First-principles data

With DFT-r2SCAN, we obtain for monoclinic La₅Ru (#12) a minimum La–Ru interatomic distance of 2.74 Å and a first-neighbor distance r(La–La) of 3.54 Å. Calculations on the 121Sb Mössbauer spectrum of tetragonal Ba₂Pt₄In₃Sb (#115) with DFT-r2SCAN yield an isomeric shift of Sb referred to InSb of 0.84 mm/s, a Sb Mössbauer quadrupole coupling constant e²qQ of 4.68 mm/s, an antimony electric field gradient (V_zz) of -10.7 ×10²¹ V/m² and a (V_xx − V_yy)/V_zz at the Sb site of 0.00. Calculations on hexagonal Ho₂Ni₁₂P₇ (#174) with DFT-r2SCAN yield a mean Bader effective charge Q_B of Ho of 1.63 e, a mean Bader effective charge Q_B of Ni of 0.10 e and a mean Bader effective charge Q_B of P of -0.64 e. With DFT-r2SCAN, we obtain for tetragonal Fe₂RhSi (#99) a plasma energy ħω_p of 4.25 eV, an RMS Fermi velocity of 5.20 ×10⁵ m/s, a ρλ of 16.3 ×10⁻¹⁶ Ω m², a lowest Drude plasma frequency of 3.71 eV, an ω_p,max of 4.50 eV and a resistivity–mean free path product along the best axis of 14.8 ×10⁻¹⁶ Ω m². Calculations on rhombohedral BaNiPdGa (#160) with DFT-r2SCAN yield an absorption cross section per unit volume of a small sphere in water from 400 to 700 nm of 25 μm²/μm³ and an absorption cross section per unit volume of a small sphere in water from 700 to 1350 nm of 7.1 μm²/μm³. Calculations on tetragonal LaZnBi₂ (#129) with r²SCAN+rVV10 yield a DOS at E_F with SOC of 0.39 per eV per atom. Calculations on La3Ge3Cl2 (C2/m) with r²SCAN+rVV10 yield a shear modulus of 36.3 GPa, a Young's modulus (Y) of 91.4 GPa, a Poisson ratio of 0.26, a D_calc of 5.66 g/cc, a bulk modulus of 63.3 GPa and an A^U of 0.26. Calculations on VPdPt2 (P4/mmm) with DFT-r2SCAN yield an orbital-resolved DOS at E_F for V 3d (eV⁻¹ per V atom) of 1.78, an orbital-resolved DOS at E_F for Pd 4d (eV⁻¹ per Pd atom) of 0.64 and an orbital-resolved DOS at E_F for Pt 5d (eV⁻¹ per Pt atom) of 0.66.